Relaxed structures from a DFT study of interstitial F at the P core of the 30° Shockley partial in InP (F-43m)

They can include metastable forms and reference structures, such as a clean host or a free molecule. Learned potentials proposed many of the starting structures, and made any amorphous part.

The defect in the dipole's cell (FIn288P288, net moment 1 μB), relaxed in r2SCAN:
577
Lattice="22.3452 -20.4671 0.9988 21.172 20.4671 -0.9253 0 0 16.707" pbc="T T T"
P 13.004 9.781 -0.407
In 27.547 7.228 -0.253
P 27.515 9.781 -0.253
In 15.432 10.622 -0.277
In 29.909 10.653 -0.341
P 15.465 13.186 -0.252
P 17.895 6.386 -0.23
P 25.144 6.376 -0.193
In 20.312 7.226 -0.192
P 20.285 9.782 -0.207
In 22.699 10.631 -0.201
P 22.7 13.186 -0.16
In 17.89 14.035 -0.171
In 25.108 14.04 -0.195
In 25.214 3.823 -0.134
P 17.957 16.595 -0.076
P 25.129 16.593 -0.108
In 15.839 0.432 0.005
In 22.942 0.413 0.02
In 20.382 17.466 -0.048
P 13.5 -0.485 0.075
In 27.998 -2.989 0.237
In 13.536 -3.037 0.271
P 30.527 -7.236 0.393
P 32.967 -3.748 0.374
In 11.177 -6.553 0.473
In 32.946 -6.337 0.485
P 11.212 -4.042 0.469
P 8.738 -7.276 0.62
In 6.352 -3.006 0.744
In 35.41 -2.964 0.84
P 6.378 -0.447 0.913
In 4.048 0.466 1.018
P 42.929 -0.443 1.124
In 40.549 0.43 1.175
P 35.651 -0.417 1.267
P 4.401 3.003 1.256
In 6.86 3.82 1.32
P 6.921 6.381 1.43
In 35.959 3.916 1.512
P 9.963 -0.637 1.615
P 35.974 6.456 1.557
In 9.36 7.194 1.614
P 11.892 2.919 1.708
P 33.543 3.158 1.72
In 31.142 7.299 1.704
P 31.131 9.839 1.732
In 11.794 10.659 1.663
In 14.301 3.82 1.836
P 14.245 6.379 1.759
P 28.761 6.396 1.832
In 16.668 7.224 1.849
P 16.654 9.784 1.822
In 26.313 10.634 1.843
P 19.186 2.975 1.948
In 28.809 3.842 1.888
P 21.526 6.378 1.904
In 23.935 7.228 1.895
P 23.905 9.782 1.885
In 19.075 10.63 1.881
P 19.093 13.189 1.92
P 26.308 13.187 1.88
In 21.51 14.044 1.939
P 26.422 2.97 1.961
In 21.596 3.823 1.967
P 21.566 16.601 2.033
In 23.981 17.468 2.01
P 31.303 -0.451 2.053
P 24.179 -0.445 2.107
In 12.242 0.4 2.09
In 19.346 0.425 2.117
In 26.572 0.418 2.076
P 16.949 -0.429 2.152
In 33.541 0.679 2.154
P 19.526 -17.479 2.297
In 21.937 -16.614 2.256
P 22.006 -14.057 2.339
In 21.997 -6.393 2.337
P 21.932 -3.838 2.258
In 17.1 -2.982 2.284
In 24.343 -2.997 2.27
In 17.211 -13.181 2.395
In 24.424 -13.208 2.35
P 17.205 -10.631 2.423
P 24.446 -10.648 2.375
In 19.615 -9.789 2.374
In 26.871 -9.815 2.421
P 26.86 -7.251 2.387
P 19.586 -7.235 2.352
In 14.754 -6.402 2.434
P 14.709 -3.849 2.383
P 29.237 -3.839 2.362
In 31.661 -2.981 2.415
In 29.281 -6.404 2.462
In 9.964 -3.104 2.464
P 31.726 -10.693 2.561
In 12.377 -9.814 2.56
P 12.36 -7.27 2.594
P 34.162 -7.228 2.601
In 7.538 -6.43 2.721
In 36.598 -6.415 2.825
P 7.56 -3.882 2.785
In 7.821 0.422 2.829
P 36.655 -3.849 2.913
In 39.104 -3.017 3.018
P 2.956 -0.44 3.123
P 39.357 -0.464 3.247
In 0.575 0.436 3.174
In 36.993 0.411 3.33
P 8.139 2.924 3.395
P 37.111 2.979 3.567
In 10.6 3.719 3.743
P 10.586 6.306 3.724
In 34.776 7.287 3.664
In 32.341 4.01 3.811
P 32.344 6.528 3.799
In 13.002 7.207 3.831
P 13.007 9.783 3.771
In 29.926 10.668 3.835
P 17.892 6.376 3.949
In 27.551 7.248 3.923
P 27.525 9.799 3.923
In 15.432 10.632 3.901
P 15.457 13.199 3.927
P 15.534 2.971 3.96
P 30.013 2.988 3.975
In 17.956 3.818 4.022
In 25.212 3.829 4.041
P 25.151 6.383 3.982
In 20.309 7.224 3.987
P 20.289 9.782 3.971
In 22.703 10.636 3.978
P 22.718 13.194 4.017
In 17.885 14.038 4.01
In 25.129 14.054 3.985
In 30.092 0.424 4.135
P 22.816 2.97 4.063
P 17.945 16.598 4.112
P 25.193 16.613 4.07
In 20.371 17.462 4.132
P 27.728 -0.457 4.205
P 20.585 -0.437 4.193
In 15.675 0.423 4.205
In 22.975 0.419 4.185
P 23.128 -17.474 4.342
In 20.717 -2.989 4.339
P 13.249 -0.445 4.301
In 18.34 -16.614 4.398
In 25.554 -16.616 4.354
P 25.629 -14.058 4.442
In 20.805 -13.203 4.434
P 23.21 -7.243 4.435
In 18.377 -6.391 4.442
P 25.567 -3.851 4.379
P 18.316 -3.838 4.369
In 27.983 -3.003 4.425
P 18.392 -14.056 4.474
In 28.058 -13.223 4.512
P 28.091 -10.657 4.523
P 20.816 -10.645 4.463
In 16.001 -9.791 4.522
In 23.232 -9.801 4.461
P 15.975 -7.243 4.51
In 25.63 -6.41 4.465
In 13.478 -2.997 4.455
P 13.599 -10.642 4.624
In 30.518 -9.812 4.632
P 30.528 -7.235 4.571
P 32.98 -3.755 4.558
In 11.123 -6.364 4.658
In 32.949 -6.346 4.665
P 11.066 -3.785 4.67
P 8.736 -7.252 4.801
In 6.441 -2.997 4.922
In 35.439 -3 5.004
P 6.716 -0.438 5.02
In 4.283 0.421 5.154
P 42.88 -0.444 5.309
In 33.542 0.673 5.316
P 35.779 -0.466 5.416
In 40.496 0.432 5.375
P 4.447 2.978 5.423
In 6.895 3.797 5.489
P 6.937 6.365 5.595
In 35.966 3.913 5.669
P 35.976 6.453 5.738
In 9.369 7.191 5.788
In 11.795 10.661 5.841
P 11.86 2.9 5.911
P 33.558 3.136 5.856
P 14.238 6.366 5.941
In 31.134 7.316 5.909
P 31.128 9.853 5.919
In 14.285 3.801 6.025
In 28.794 3.852 6.049
P 28.754 6.405 6.008
In 16.662 7.22 6.025
P 16.654 9.782 5.996
In 26.313 10.63 6.023
P 19.196 2.977 6.123
P 26.411 2.972 6.136
In 21.604 3.824 6.144
P 21.531 6.378 6.08
In 23.939 7.227 6.072
P 23.906 9.78 6.064
In 19.076 10.628 6.057
P 19.099 13.188 6.093
P 26.302 13.18 6.066
In 21.516 14.046 6.112
P 31.423 -0.408 6.199
P 21.579 16.604 6.199
In 23.995 17.478 6.171
P 16.983 -0.434 6.255
P 24.147 -0.448 6.301
In 19.371 0.427 6.256
In 26.531 0.419 6.28
In 21.933 -16.616 6.439
P 21.925 -3.839 6.443
In 17.095 -2.985 6.444
P 19.517 -17.479 6.479
P 22.003 -14.058 6.517
In 24.422 -13.207 6.53
P 19.582 -7.234 6.536
In 21.993 -6.393 6.518
P 14.706 -3.852 6.525
P 29.253 -3.826 6.538
In 24.336 -2.999 6.452
In 12.136 0.401 6.472
In 17.211 -13.18 6.574
P 17.203 -10.63 6.607
P 24.448 -10.648 6.552
In 19.612 -9.788 6.555
In 26.873 -9.814 6.606
P 26.866 -7.249 6.566
In 14.755 -6.402 6.596
In 29.287 -6.394 6.642
In 31.677 -2.948 6.589
P 31.729 -10.696 6.737
In 12.373 -9.801 6.707
P 12.355 -7.257 6.705
P 34.161 -7.228 6.782
In 7.531 -6.439 6.915
In 9.96 -3.135 6.916
In 36.593 -6.405 7.012
P 7.539 -3.899 7.009
P 36.638 -3.838 7.116
In 39.083 -2.999 7.201
P 3.022 -0.429 7.226
In 0.625 0.431 7.296
In 7.684 0.419 7.263
P 39.266 -0.44 7.44
P 9.979 -0.628 7.545
In 36.882 0.467 7.577
P 8.103 2.944 7.6
P 37.089 3.014 7.755
In 34.762 7.292 7.842
In 10.576 3.722 7.945
P 10.58 6.31 7.905
P 13.007 9.785 7.949
In 32.345 3.916 7.974
P 32.353 6.464 7.963
In 12.997 7.209 8.009
In 29.912 10.668 8.022
P 15.566 2.981 8.135
P 29.989 3.004 8.137
P 17.902 6.392 8.124
In 27.547 7.235 8.109
P 20.29 9.786 8.149
P 27.519 9.788 8.105
In 15.434 10.63 8.076
P 15.464 13.195 8.1
P 22.813 2.968 8.246
In 17.973 3.839 8.194
In 25.214 3.825 8.227
P 25.146 6.379 8.163
In 20.318 7.23 8.164
In 22.703 10.634 8.157
P 22.706 13.189 8.197
In 17.89 14.041 8.18
In 25.114 14.045 8.168
In 30.154 0.461 8.25
P 17.958 16.601 8.272
P 25.138 16.595 8.254
In 20.385 17.468 8.298
P 13.543 -0.474 8.425
P 20.539 -0.431 8.386
P 27.774 -0.442 8.352
In 15.87 0.443 8.36
In 22.94 0.415 8.378
P 23.145 -17.478 8.51
In 25.577 -16.63 8.52
P 18.297 -3.83 8.547
In 20.701 -2.983 8.517
In 18.329 -16.613 8.579
P 25.637 -14.069 8.61
In 20.802 -13.204 8.611
P 20.818 -10.646 8.638
In 23.232 -9.8 8.637
P 23.214 -7.243 8.61
In 18.362 -6.385 8.621
In 25.632 -6.404 8.64
P 25.574 -3.845 8.553
In 13.509 -3.03 8.627
In 27.989 -2.989 8.597
P 18.391 -14.055 8.651
In 28.074 -13.252 8.69
P 28.095 -10.679 8.7
In 15.986 -9.785 8.701
P 15.955 -7.233 8.69
P 30.527 -7.24 8.749
P 32.972 -3.753 8.734
P 13.576 -10.625 8.795
In 30.518 -9.818 8.808
In 11.177 -6.497 8.841
In 32.945 -6.339 8.843
P 11.187 -3.993 8.934
P 8.745 -7.262 8.985
In 6.363 -2.996 9.113
In 35.413 -2.934 9.199
P 6.473 -0.453 9.328
P 42.926 -0.439 9.445
In 4.128 0.438 9.386
In 40.536 0.427 9.506
P 35.602 -0.396 9.613
P 4.423 2.986 9.618
P 10.004 -0.552 9.749
In 6.893 3.768 9.707
P 6.933 6.344 9.794
In 35.924 3.898 9.871
P 35.97 6.444 9.91
P 33.52 3.127 10.047
In 9.363 7.187 9.971
In 11.793 10.661 10.019
P 11.91 2.926 10.07
P 14.251 6.387 10.114
In 31.145 7.296 10.063
P 31.134 9.838 10.088
In 14.308 3.828 10.191
P 28.764 6.39 10.188
In 16.672 7.231 10.202
P 16.656 9.79 10.175
P 23.914 9.788 10.242
In 19.076 10.635 10.234
In 26.321 10.649 10.2
P 26.327 13.203 10.239
P 19.189 2.978 10.305
P 26.427 2.969 10.317
In 21.599 3.825 10.325
In 28.82 3.834 10.257
P 21.531 6.38 10.259
In 23.941 7.232 10.253
P 19.091 13.193 10.272
In 21.507 14.047 10.292
P 31.262 -0.459 10.351
In 12.241 0.392 10.423
In 26.571 0.415 10.437
P 21.559 16.604 10.385
In 23.974 17.472 10.366
P 16.951 -0.423 10.518
P 24.176 -0.445 10.465
In 19.348 0.428 10.481
P 19.521 -17.482 10.647
In 21.935 -16.621 10.604
P 21.928 -3.838 10.611
In 17.097 -2.977 10.638
In 24.339 -2.997 10.624
P 22.004 -14.062 10.689
In 17.203 -13.186 10.75
In 24.424 -13.214 10.697
P 24.444 -10.654 10.726
In 19.611 -9.79 10.727
P 26.856 -7.258 10.74
P 19.583 -7.236 10.705
In 21.994 -6.393 10.69
P 14.709 -3.839 10.735
P 29.229 -3.848 10.715
In 33.502 0.661 10.681
P 17.202 -10.635 10.775
In 26.869 -9.821 10.774
In 14.751 -6.392 10.791
In 29.276 -6.408 10.816
In 31.645 -2.963 10.756
P 31.728 -10.699 10.916
In 12.377 -9.808 10.914
P 12.361 -7.267 10.947
In 9.921 -2.843 10.947
P 34.161 -7.227 10.957
In 7.557 -6.383 11.084
In 36.595 -6.405 11.178
P 7.568 -3.837 11.169
P 36.654 -3.842 11.267
In 39.102 -3.011 11.368
In 7.99 0.29 11.352
P 2.938 -0.435 11.458
In 0.559 0.435 11.503
P 39.356 -0.46 11.585
In 36.972 0.378 11.685
P 8.167 2.861 11.78
P 37.094 2.96 11.918
In 34.775 7.28 12.016
In 10.595 3.712 12.098
P 10.59 6.302 12.08
P 13.007 9.783 12.126
In 32.377 3.992 12.167
P 32.348 6.517 12.153
In 13.001 7.206 12.184
In 29.928 10.669 12.189
P 15.529 2.968 12.317
P 30.038 2.967 12.327
P 17.89 6.374 12.302
P 25.156 6.381 12.338
In 20.307 7.223 12.34
In 27.558 7.244 12.279
P 20.288 9.781 12.323
P 27.529 9.797 12.278
In 15.43 10.633 12.254
In 22.701 10.636 12.331
P 15.454 13.198 12.279
In 25.124 14.059 12.336
P 22.821 2.97 12.421
In 17.951 3.815 12.377
In 25.22 3.825 12.399
P 22.714 13.193 12.369
In 17.88 14.04 12.363
P 25.173 16.613 12.429
F 9.41 -0.946 12.462
In 22.982 0.419 12.548
In 30.12 0.39 12.481
P 17.938 16.599 12.464
In 20.361 17.466 12.482
P 27.736 -0.457 12.56
P 20.589 -0.436 12.556
In 15.643 0.418 12.563
P 23.123 -17.475 12.691
In 18.316 -16.624 12.746
In 25.551 -16.616 12.697
P 25.564 -3.853 12.731
P 18.319 -3.837 12.721
In 20.719 -2.988 12.694
P 13.212 -0.441 12.664
P 18.389 -14.063 12.824
P 25.628 -14.057 12.788
In 20.799 -13.207 12.782
P 20.813 -10.648 12.813
In 23.229 -9.803 12.81
P 23.208 -7.245 12.786
In 18.378 -6.39 12.796
In 25.627 -6.41 12.816
In 13.476 -2.99 12.809
In 27.979 -3.002 12.776
In 28.062 -13.231 12.86
P 28.093 -10.663 12.874
In 16.002 -9.791 12.874
P 15.977 -7.243 12.861
P 30.531 -7.233 12.923
P 32.986 -3.737 12.901
P 13.603 -10.649 12.971
In 30.519 -9.811 12.983
In 11.125 -6.352 13.008
In 32.949 -6.325 13.015
P 11.075 -3.786 13.03
P 8.742 -7.251 13.155
In 6.406 -2.953 13.282
In 35.452 -2.979 13.367
P 6.552 -0.403 13.42
In 4.177 0.447 13.536
In 33.589 0.654 13.493
P 42.868 -0.441 13.647
In 40.486 0.429 13.718
P 35.831 -0.474 13.82
P 4.422 2.998 13.78
In 6.89 3.782 13.83
P 6.932 6.355 13.946
In 35.955 3.905 14.022
P 35.981 6.449 14.09
In 9.362 7.189 14.136
P 33.57 3.102 14.222
In 11.792 10.663 14.193
P 11.839 2.882 14.271
P 14.23 6.353 14.295
In 31.142 7.302 14.26
P 16.648 9.774 14.348
P 31.132 9.841 14.27
In 14.268 3.784 14.38
In 28.817 3.836 14.393
P 21.529 6.377 14.433
P 28.762 6.392 14.362
In 16.655 7.211 14.377
In 23.938 7.226 14.423
P 23.905 9.78 14.415
In 19.07 10.623 14.409
In 26.312 10.631 14.373
P 19.092 13.183 14.445
P 26.303 13.182 14.415
P 19.192 2.975 14.477
P 26.426 2.969 14.493
In 21.601 3.822 14.497
In 21.508 14.043 14.463
In 23.97 17.477 14.522
P 16.965 -0.436 14.611
P 31.476 -0.385 14.559
In 19.357 0.424 14.612
In 26.556 0.416 14.641
P 21.559 16.6 14.553
P 24.166 -0.446 14.661
P 19.507 -17.48 14.825
In 21.921 -16.614 14.783
P 21.929 -3.839 14.797
In 17.102 -2.987 14.797
In 24.34 -2.998 14.805
In 12.05 0.375 14.843
P 22 -14.056 14.866
In 17.212 -13.182 14.924
In 24.418 -13.203 14.874
P 24.446 -10.644 14.902
In 19.615 -9.789 14.907
P 19.584 -7.235 14.889
P 26.867 -7.245 14.915
In 14.758 -6.407 14.948
In 21.995 -6.394 14.871
P 14.715 -3.856 14.872
P 29.258 -3.824 14.886
In 31.675 -2.916 14.924
P 17.206 -10.631 14.959
In 26.872 -9.809 14.951
P 12.362 -7.274 15.044
In 29.289 -6.39 14.989
P 31.727 -10.697 15.09
In 12.378 -9.816 15.053
P 34.159 -7.225 15.132
In 9.93 -3.079 15.219
In 7.532 -6.431 15.257
P 7.529 -3.889 15.349
In 36.594 -6.413 15.367
P 36.645 -3.85 15.471
In 39.086 -2.998 15.559
P 2.94 -0.428 15.594
In 7.626 0.415 15.585
In 0.565 0.44 15.657
P 39.306 -0.443 15.814
In 36.928 0.466 15.924
P 8.081 2.938 15.956
P 9.899 -0.626 16.076
P 37.101 3.015 16.107
In 34.767 7.291 16.187
In 10.55 3.724 16.288
In 32.366 3.908 16.307
P 10.572 6.31 16.257
P 32.36 6.457 16.324
In 12.992 7.204 16.36
P 15.555 2.971 16.488
P 30.007 3.003 16.5
In 17.965 3.832 16.547
In 30.2 0.461 16.595
P 22.813 2.967 16.597
P 20.54 -0.433 16.734
P 27.812 -0.438 16.72
P 23.125 -17.471 16.861
In 18.337 -16.611 16.932
In 25.553 -16.608 16.865
P 18.3 -3.832 16.901
P 25.581 -3.842 16.907
In 20.704 -2.985 16.871
P 18.395 -14.053 17.004
P 25.628 -14.051 16.962
In 20.806 -13.201 16.964
In 28.064 -13.236 17.026
P 28.092 -10.666 17.048
P 20.821 -10.644 16.992
In 23.235 -9.798 16.99
P 15.96 -7.236 17.042
P 23.218 -7.24 16.963
In 18.366 -6.388 16.974
In 25.637 -6.401 16.991
P 13.579 -10.626 17.149
In 15.989 -9.789 17.052
In 30.517 -9.814 17.158
